Calculated properties

| Crystal | Symmetry | Theory | Lattice thermal conductivity in its best direction at 600 K by the Boltzmann equation in HSE06 [W/(m K)] |
|---|---|---|---|
| MgGaAlO4 | P4_122 | HSE06 | 16.53 |